{"compound": "Ni2ScGe2", "space_group": "P4/nmm", "method": "r²SCAN", "calculated Eg [eV]": 0.00}
{"compound": "Ga3Cu", "space_group": "P4/mmm", "method": "r²SCAN", "calculated Eg [eV]": 0.00}
{"compound": "IrTa3", "space_group": "Pm-3n", "measured": "band gap 0 eV (A15, a metal, no gap)", "method": "r²SCAN", "calculated Eg [eV]": 0.00}
{"compound": "Pt2Sr2Si", "space_group": "C2/c", "method": "r²SCAN", "calculated Eg [eV]": 0.00}
{"compound": "SnRbCsSe3", "space_group": "C2/m", "method": "HSE", "calculated Eg [eV]": 2.69}
{"compound": "Na3Mn2ThSe6", "space_group": "C2/m", "method": "HSE", "calculated Eg [eV]": 0.00}
{"compound": "ScMg2Ni", "space_group": "I4/mmm", "method": "r²SCAN", "calculated Eg [eV]": 0.00}
{"compound": "Rb4PbO3", "space_group": "Pbca", "method": "HSE", "calculated Eg [eV]": 3.18}
{"compound": "CsAuPuS3", "space_group": "Cmcm", "method": "HSE", "calculated Eg [eV]": 1.22}
{"compound": "AgTiS2O8", "space_group": "C2/m", "method": "HSE", "calculated Eg [eV]": 3.21}
{"compound": "Nb2FeCa2O8", "space_group": "C2/c", "method": "HSE", "calculated Eg [eV]": 2.84}
{"compound": "BaMg2Zr2O7", "space_group": "I4/mmm", "method": "HSE", "calculated Eg [eV]": 4.69}